Q: What does DFT-LDA give for trigonal ordered MoS1.5Se0.5 (No. 156) ([1-100] axis strained uniaxially by +3.6%)?
A: The hole effective mass m_h* harmonically averaged over directions is 0.662 mₑ, the strain energy per atom is 14.53 meV atom⁻¹ and the uniaxial stress (+ tensile, − compressive) is 7.186 GPa.